DFT results

Crystal & System & Theory & Remark & Transition-state energy referenced to the reactants at infinite separation [eV] & Energy barrier with respect to the adsorbed state [eV] \\
\hline
a-SiO$_{2}$ with an OH site density of 4.1 sites/nm² & reaction O-[C5H13O2Si]* + HfCp(NMe2)3 → O-Hf(C5H5)(NMe2)2* + [C5H13O2Si]NMe2 (HfCp(NMe2)3 = (cyclopentadienyl)tris(dimethylamido)hafnium) at a full inhibitor layer of trimethoxy(propyl)silane (bound by Si(nPr)(OMe)3 + H* → SiC5H13O2* + CH4O; 2.8 per nm²), supercell area of 1.45 nm² & r2SCAN+rVV10 & not checked against measurements; from a constrained structure, not a true saddle; one patch of a glass that a learned potential made; the slab has a lower form & 3.46 & 4.15 \\